harmonic transition-state theory on optB88-vdW//rev-vdW-DF2 gives the reaction Ir(Cp)* + O* → Ir(cyclo[CCHCHCHCH])* + OH* on Ir(100) (remark: the same calculation in rev-vdW-DF2 missed its lab check on barriers) a log10 of the forward rate constant in s⁻¹ (200 °C, per site at unit coverages) of -2.7, a log10 of the forward rate constant in s⁻¹ (300 °C, per site at unit coverages) of -0.1 and a log10 of the forward rate constant in s⁻¹ (400 °C, per site at unit coverages) of 1.7.

harmonic transition-state theory on optB88-vdW//rev-vdW-DF2 predicts that *HCHO → *HCO + *H on Rh(111) predosed with fluorine to 11.9 atoms nm⁻² (surface cell area 1.01 nm²) (remark: the same calculation in rev-vdW-DF2 missed its lab check on clean surfaces' barriers; the barrier may be too high, as the path starts above the reactants' lowest state; only an estimate, as no saddle converged) has a log10 of the forward rate constant in s⁻¹ (200 °C) of -1.4, a log10 of the forward rate constant in s⁻¹ (300 °C) of 1.2 and a log10 of the forward rate constant in s⁻¹ (400 °C) of 3.0.

harmonic transition-state theory on r2SCAN+rVV10//rev-vdW-DF2 gives the reaction Mo(PhEt)2* → Mo(cyclo[C(CHCH3)CHCHCHCHCH])(PhEt)* + H* on Mo(110) precovered with 4.6 H per nm² (1.75 nm² cell, PhEt: ethylbenzene) (remark: the same calculation in rev-vdW-DF2 missed its lab check on clean surfaces' barriers; may be too fast, as any rise to the separated fragments isn't counted) a log10 of the forward rate constant in s⁻¹ (200 °C) of 10.2, a log10 of the forward rate constant in s⁻¹ (300 °C) of 10.8 and a log10 of the forward rate constant in s⁻¹ (400 °C) of 11.2.